Computed values

We ran PBEsol on HSE06 geometries on a S-vacancy complex in diamond-cubic germanium (Fd-3m, #227) (at the measured lattice, charge +1, spin 1/2, about Cs symmetry, nucleus: Ge with 4 Ge at 2.44 to 2.48 Å, 5.85 Å from the atom with the most spin, mean of 2 alike) (remark: probably depends on the cell's size; sensitive to the k-mesh; rough, as it's sensitive to the k-mesh; the isotropic part lacks core polarization) and found that its ⁷³Ge Fermi contact hyperfine interaction is -7.56 MHz and its uniaxial part (A∥ − A_iso)/2 of the Ge-73 hyperfine tensor is -1.95 MHz. When the reaction 5 MoCl4(g) + 29/3 SiH3CH3(g) → Mo5Si3(s) + 20/3 SiHCl3(g) + 67/6 H2(g) + 29/3 CH3(g) is calculated with ωB97M-V with measured sublimation enthalpies and rev-vdW-DF2's formation energy of the solid (remark: this method missed its lab check), the reaction enthalpy at 298 K is -2.02 eV. We ran r2SCAN on an O atom (neighbours Ga at 1.84 Å (which has 4 O), Zn at 1.93 Å (4 O), Zn at 2.12 Å (4 O), Zn at 2.20 Å (4 O)) in amorphous Ga-Zn mixed oxide with a molar Ga-to-Zn ratio of 1:1 (melt-quench model no. 8, without defects) (remark: not checked against measurements; a learned potential made the glass) and found that its O 1s XPS binding energy shift (initial-state approximation) referenced to the mean of all O sites in the defect-free film is 0.35 eV. When Ga-site Si next to Ga-site Ti in monoclinic gallium sesquioxide (defect charge +1, pair on a 4-fold Ga site and a 6-fold Ga site, point group Cs) is calculated with RPBE at r2SCAN's lattice, the ⟨d(Si–O)⟩ over 4 O neighbors of the defect Si is 1.656 Å. We ran r2SCAN on Cu at the Rh(111)/TaN(0001) coincidence interface with N-terminated WC-type TaN (substituting at the Rh site of greatest compression, areal density one solute per 1.00 nm², 16:13 cell matching, rotation angle 13.9°, TaN in-plane strains of 1.5% and 1.5%) (remark: not checked against measurements; an idealized interface, with no sites tried inside the TaN) and found that its segregation energy relative to a substitutional site in bulk Rh (negative = favorable segregation) is -0.05 eV. We ran PBEsol on the band of the bend of OH bonded to C and Hf (mixed with the wag of CH2 bonded to C and O; twist of CH2 bonded to C and O; the higher in wavenumber of 2 such; one mode per cell) at the reacting site after the step O-HfCl3* + glycol → O-HfCl2(OCH2CH2OH)* + HCl (earlier: HfCl4 binds at O-H and loses Cl as HCl) on SiO2(101) (α-cristobalite, 4.9 single silanols/nm²) (cell area 1.6 nm²) (remark: such values missed their lab check in r2SCAN+rVV10; another conformer than in r2SCAN+rVV10; the product may have lower forms) and found that its wave number (harmonic) is 1146 cm-1. When Al-site Hf next to a H interstitial defect in alpha-aluminum(III) oxide (R-3c, #167) (charge -1, spin 1/2, about C1 symmetry, nucleus: O with 3 Al at 1.81 to 1.91 Å and 1 Hf at 2.09 Å, 2.09 Å from the atom with the most spin) is calculated with PBEsol on HSE06 geometries (remark: the sign means little, as η is near 1), the ¹⁷O nuclear quadrupole coupling e²Qq/h is 2.45 MHz. When oxygen vacancy in amorphous indium–silicon oxide (In:Si atomic ratio 5:1) (site-averaged value) is calculated with HSE06 (remark: a learned potential made the glass; probably too shallow; leaves out levels buried in the valence band, so may be too shallow; some of its traps are shallow in r2SCAN, and may ionise in a larger cell), the occupied defect-state KS energy minus CBM energy, charge 0 is -1.23 eV. When an O atom (bonded to 1 Ga and 2 Zn; 3.48 Å from the defect) at interstitial H (charge +1; as a hydroxyl; nearest metals Ga at 2.3 Å, Zn at 2.4 Å, Zn at 2.5 Å, Zn at 2.5 Å and Ga at 2.9 Å) in amorphous InGaZnO4 of low density (5.53 g/cm³) is calculated with LAK on r2SCAN geometries (remark: such values missed their lab check; a learned potential made the glass), the electric quadrupole coupling constant C_Q of the O-17 nucleus is 4.86 MHz. When the aqueous cleavage of the Si-O bond of Si(OH)3-OAs(OH)2 (a cluster model of arsenic-doped oxide) by HF with H3PO4 (3 additional explicit water molecules, 1 M preassociated etchant, associative pathway) is calculated with ωB97M-V/C-PCM//B3LYP-D4 (remark: this method missed its lab check), the G_rel of the reactant complex (RC) at 25 °C, with the infinitely separated reactants set to zero is 22.3 kJ mol⁻¹, the ΔG_TS1 referenced to the separate reactants (Si–F bond making and H transfer, T = 25 °C) is 53.9 kJ mol⁻¹, the G_rel of the 1st intermediate (adduct, T = 25 °C, referenced to separated reactants) is 23.7 kJ mol⁻¹, the Gibbs free energy of the second transition state (H transfer) relative to the separated reactants at 25 °C is 32.1 kJ mol⁻¹, the ΔG(separated reactants → adduct Int2) at 25 °C is 28.9 kJ mol⁻¹ and the Gibbs energy ΔG of the Si–O bond-breaking transition state TS3 at 25 °C referenced to infinitely separated reactants is 45.7 kJ mol⁻¹. We ran r2SCAN on an O atom (bonded to 1 In and 2 Ga; 3.99 Å from the defect) at an O vacancy with one H 3.7 Å away (charge -1; as H on metal; the missing O was bonded to 1 In and 2 Ga; the metals nearest to the vacant site are In at 1.5 Å, In at 2.0 Å, In at 2.4 Å, In at 3.3 Å and Ga at 3.3 Å) in amorphous In-Ga mixed oxide with a molar In-to-Ga ratio of 1:1 (remark: such values missed their lab check; a learned potential made the glass; it may ionize in a larger cell; metals trap two of the electrons, and in HSE06 such forms are almost never as stable as charge +1) and found that its electric quadrupole coupling constant C_Q of the O-17 nucleus is 3.49 MHz and its quadrupolar asymmetry parameter ηQ is 0.25. We ran r2SCAN on a Zn atom (bonded to 4 O; 2.15 Å from the defect) at an O vacancy holding two H (charge 0; as two H on metals; the missing O was bonded to 2 Ga and 1 Zn; nearest metals Ga at 1.6 Å, Ga at 2.1 Å, Zn at 2.1 Å, Ga at 3.2 Å and In at 3.5 Å) in a-InGaZnO (In:Ga:Zn = 10:1:1) (remark: not checked against measurements; a learned potential made the glass; includes a lasting rearrangement of the glass; with the core hole its sign may differ) and found that its Zn 1s XPS binding energy shift (initial-state approximation) referenced to the mean of all Zn sites in the defect-free film is 0.31 eV and its initial-state Zn 1s core-level shift (CLS) from the same atom's binding energy in the pristine structure is 0.26 eV. When *SiH3CH3 decomposition to *CH3 + *SiH3 over the Si-terminated (10-12) facet of TaSi2 already covered by 6.5 I adatoms per nm² (surface cell area 1.53 nm²) is calculated with harmonic transition-state theory on optB88-vdW//rev-vdW-DF2 (remark: the same calculation in rev-vdW-DF2 missed its lab check on clean surfaces' barriers; the barrier may be far too high, as the path may not begin at the reactant's lowest pose; the surface itself rearranges; the search may have missed a lower arrangement of the layer; only an estimate, as no saddle converged), the log₁₀ of the reaction probability per gas-surface collision at 300 °C, without blocking by the layer is -21.5. We ran r2SCAN + harmonic transition-state theory on B migration by the interstitial mechanism in TiSi2 (Cmcm) (on the way B takes a site of Si and pushes that atom out, in the slowest direction, along [010]) (remark: not checked against measurements; one hop wasn't confirmed by a DFT saddle, so a barrier may be higher; most of the impurity would be trapped at vacancies, so a measured diffusivity would be lower; reaching this path from the most stable site may cost more) and found that its log₁₀[D(100 °C)/(m² s⁻¹)] is -27.5, its log₁₀[D(400 °C)/(m² s⁻¹)] is -17.5, its log₁₀[D(800 °C)/(m² s⁻¹)] is -12.9, its apparent activation energy of the diffusion coefficient at 400 °C is 1.65 eV and its log10 D0 (D0 in m²/s, T = 400 °C) is -5.1. We ran RPBE//r2SCAN+rVV10 on the reaction SnH4(g) → SnH3* + H* (dissociative adsorption; SnH3 goes to the Sn atom and H to the Ge atom) at the two atoms of one dimer (bare Ge and bare Sn) on otherwise H-covered Ge(001)-2×1 (2.56 nm² cell) (remark: r2SCAN+rVV10 missed its lab check on barriers; the saddle covers only part of the step) and found that its Ea from the adsorbed state is 0.18 eV and its apparent barrier referenced to separated reactants is 0.24 eV. When a Ga atom (bonded to 4 O at 1.83 to 2.05 Å) in amorphous Ga-Zn mixed oxide with a molar Ga-to-Zn ratio of 1:2 (melt-quench model no. 7, without defects) is calculated with LAK on r2SCAN geometries (remark: such values missed their lab check; a learned potential made the glass), the C_Q(⁷¹Ga) is 27.4 MHz. We ran a mean-field microkinetic model on optB88-vdW//rev-vdW-DF2 (worse than guessing on published processes) on thermal ALD of Co on Co(0001) from Co(iPr-amd)2, then N2O (doses: 10 Pa for 2 s then 100 Pa for 10 s, with 5 s purges, iPr-amd: N,N'-diisopropylacetamidinate) (remark: this model missed its lab check; the precursor already loosens a ligand as it lands; the model has no sink for the precursor's carbon, so any that stays limits growth; saturation is unsure, as dense layers rebuild the surface; no growth of Co, with solid C favoured; that may be false, as this functional puts deposition too far uphill) and found that its net Co atom uptake per ALD cycle at 100 °C is 0.00 atoms/nm². We ran HISS on V_N defect in the interface region of Al2SiO5 on GaN(0001) (6.1-Å depth in GaN relative to interface 2, (000-1) (N-polar) GaN face adjoining Al2SiO5, bonded to 4 Ga atoms) (remark: one site in one model; the same calculation in HSE06 missed its lab check) and found that its (+1/-1) charge transition level above the VBM of GaN is 3.89 eV. When one C atom on a suspended h-BN monolayer with an SW defect (the relaxed defect's two sides differ, and one is called the upper, at its deepest site) is calculated with rev-vdW-DF2 on r2SCAN+rVV10 geometries (remark: bonds of the sheet break open; new bonds form within the sheet; the atom heals the defect; a lower state that displaces an atom of the sheet isn't counted), the total spin magnetic moment is 2 μ_B. We ran optB88-vdW//rev-vdW-DF2 on the surface reaction MoF6_ads → MoF5_ads + F_ads on Mo(110) with 14.3 × 10¹⁴ cm⁻² of preadsorbed Al (surface cell area 1.12 nm²) (remark: the same calculation in rev-vdW-DF2 missed its lab check on clean surfaces' barriers; an adsorbed state may be short-lived; the saddle is mainly another motion than the bond's breaking) and found that its Ea from the adsorbed reactant is 0.24 eV. We ran HSE06 on Al2O3/Al0.25Ga0.75N(0001) with N_O near the interface (1.7 Å into the amorphous Al2O3 from interface 2, the N face, (000-1), of Al0.25Ga0.75N against Al2O3, at a site bonded to 3 Al, Fermi level at the VBM of Al0.25Ga0.75N, against N2 molecules and O2 molecules) (remark: one site in one model; the defect moves or rebonds away from this site; not checked against measurements) and found that its formation energy of the -1 charge state is 6.53 eV. We ran r2SCAN+rVV10 on the polar Pca2₁ phase of ZrO2 with 3.12 cat.% Sr and 6.25 cat.% Ta (zero stress, single Zr29Ta2SrO64 SQS cell, homogeneous polarization switching with polar and spacer layers interchanged) (remark: not checked against measurements) and found that its barrier height for polarization switching is 38.4 meV per formula unit, its E_reversed − E_initial (dopants fixed in place) is 0.2 meV per formula unit and its Ps along c (ΔP/2) is 53.5 μC/cm2. When Br hopping between interstitial positions in aluminium (Al) (Fm-3m, #225) is calculated with PBEsol + harmonic transition-state theory on rescaled r2SCAN geometries and vibrations (remark: not checked against measurements; the small cell strains the interstitial, raising its energy; the small cell strains the saddle, raising its energy; the barrier differs much at the rougher settings that chose the path; most of the impurity would be trapped at vacancies, so a measured diffusivity would be lower), the log₁₀[D(100 °C)/(m² s⁻¹)] is -10.5, the log₁₀[D(400 °C)/(m² s⁻¹)] is -8.6, the log₁₀[D(800 °C)/(m² s⁻¹)] is -7.7, the apparent activation energy of the diffusion coefficient at 400 °C is 0.31 eV and the log10 D0 (D0 in m²/s, T = 400 °C) is -6.2. When gaseous Mg(NMe2)(OH) (name: (dimethylamido)(hydroxo)magnesium) is calculated with binary-encounter-Bethe (BEB) theory on Hartree-Fock orbitals with an ωB97M-V threshold (remark: this method missed its lab check), the peak electron-impact total ionization cross section (TICS) is 12.6 Å². We ran B3LYP-D4/C-PCM on the third transition state in the aqueous cleavage of the Si-Si bond of SiH3-SiH3 (a cluster model of silicon) by HF2⁻ (4 further explicit waters, etchant at 1 mol/L, associative path; at this point: 2 H transfers) and found that its Si–Si distance to the leaving group is 3.558 Å and its magnitude of the unstable-mode frequency is 693 cm-1. We ran binary-encounter-Bethe (BEB) theory on G0W0 levels//ωB97X-D3(BJ) on gaseous Me-amd (name: the neutral radical of the N,N'-dimethylacetamidinato ligand) (remark: not checked against measurements) and found that its ionization rate constant Kiz for Maxwellian electrons at Te = 2 eV is 3.4e-16 m³/s, its ionization rate constant Kiz for Maxwellian electrons at Te = 3 eV is 2.8e-15 m³/s, its ionization rate constant Kiz for Maxwellian electrons at Te = 5 eV is 1.9e-14 m³/s and its ionization rate constant Kiz for Maxwellian electrons at Te = 10 eV is 1e-13 m³/s. When gaseous IrCp(vtms) (name: (cyclopentadienyl)(vinyltrimethylsilane)iridium) is calculated with ωB97M-V//ωB97X-D3(BJ) (remark: not checked against measurements), the vertical ionization energy is 6.54 eV, the first adiabatic ionization energy is 6.27 eV, the adiabatic electron affinity (rearranged anion) is 0.89 eV and the vertical detachment energy of the rearranged anion is 1.36 eV. When an O atom (neighbours Zn at 1.95 Å (which has 4 O), In at 2.16 Å (5 O), In at 2.17 Å (5 O); 3.26 Å from the defect) at an O vacancy with one H 3.6 Å away (charge 0; as H on metal; the missing O was bonded to 1 In, 1 Ga and 2 Zn; the metals nearest to the vacant site are In at 2.0 Å, In at 2.0 Å, Zn at 2.1 Å, Ga at 2.6 Å and Zn at 3.3 Å) in a-InGaZnO (In:Ga:Zn = 1:1:2) is calculated with LAK on r2SCAN geometries (remark: a learned potential made the glass; it may ionize in a larger cell; this form is never the stable one in HSE06), the s-orbital spin population in the atom's PAW sphere is 0.009 electrons and the np↑ − np↓ within the atomic PAW sphere is 0.045 electrons. When a H interstitial defect next to an O self-interstitial in ferroelectric orthorhombic hafnium(IV) oxide (charge -3, C1 symmetry, atom: the defect's O, with 3 Hf, 4 O and 1 H as neighbours) is calculated with r2SCAN, the on-site force constant along the stiffest axis (all other atoms fixed) is 26.7 eV/Å², the middle eigenvalue of the on-site force-constant matrix with all other atoms held fixed is 21.6 eV/Å² and the self-force constant along the softest principal axis with the rest of the lattice frozen is 12.7 eV/Å². When C on Si's site near the interface of Al2O3 on 4H-SiC(0001) (1.0 Å into the 4H-SiC from interface 1, the Si face, (0001), of 4H-SiC against Al2O3, at a site bonded to 3 C + 1 O, Fermi level at the VBM of 4H-SiC, against graphite and Si) is calculated with HSE06 (remark: one site in one model; includes a wider rearrangement of the stack; not converged with the cell's size; an unsure charge correction; not checked against measurements), the formation energy of the -2 charge state is 9.30 eV. We ran r2SCAN on Si-site Fe in dipalladium silicide (Pd2Si) (P-62m, #189) (most favorable crystallographically distinct site) (remark: not checked against measurements) and found that its dissolution energy of Fe with elemental bulk Fe and Si as reference states is 1.90 eV. We ran HSE06 on r2SCAN geometries on cubic SrTiO3 (Pm-3m) containing 2.1×10²¹ cm⁻³ substitutional H on O sites (4.17% site fraction) (non-SOC calculation, ordered array of neutral impurities, host at its undoped r2SCAN lattice constants) (remark: not checked against measurements) and found that its VBM shift upon doping, with host-core alignment is -0.112 eV, its valence-band-edge spectral weight after doping is 80 %, its proportion of the VBM wavefunction residing on H is 0.0 %, its ΔE_CBM (doped minus undoped, host cores aligned) is 0.109 eV, its spectral weight retained by the conduction band edge is 99 % and its H-projected weight of the conduction-band edge is 0.0 %.